r²SCAN gives monoclinic Y5PS5 in C2/m, no. 12 a shear modulus G of 50.7 GPa, a Young's modulus E of 125 GPa, a Poisson's ratio σ of 0.24, a ρ_calc of 4.11 g/cm3, a bulk modulus B of 79.1 GPa and a Ranganathan–Ostoja-Starzewski anisotropy index of 0.78.
r2SCAN+rVV10 predicts that U3Tl2Po6 in C2/m has a U 6d PDOS at E_F (states/eV/U atom) of 0.20, a U 5f PDOS at E_F (states/eV/U atom) of 1.20, a Tl 6s PDOS at E_F (states/eV/Tl atom) of 0.001, a Tl 6p PDOS at E_F (states/eV/Tl atom) of 0.032 and a Po 6p PDOS at E_F (states/eV/Po atom) of 0.18.